DFT results

Cs4BaSr3As2Sb2 (Fmm2) by r2SCAN → average distance between Ba and its 4 nearest neighbours 3.342 angstrom
BaBiO2I (Cmcm) by HSE06 (remark: doubtful: two programs disagree under PBEsol) → average distance between Ba and its 4 nearest neighbours 2.665 angstrom
Ba2PtI (barium platinum iodide) (P21/m, No. 11) by PBEsol → average distance between Ba and its 4 nearest neighbours 3.265 angstrom